Computed values

hafnium germanate (No. 65), ε_biax = +3% in the (001) plane; HSE06@PBE; calculated bandgap 3.44 eV